Simulation summary

When SrMoSe4 (space group I4_1/a, no. 88) is calculated with PET-OMAD-S (machine-learned potential), the C44 is 11.92 GPa, the VRH Poisson's ratio is 0.380, the speed of sound (longitudinal, polycrystalline) is 3.038 km/s, the transverse acoustic velocity v_T in polycrystalline form is 1.336 km/s and the Θ_D (elastic) is 147.5 K.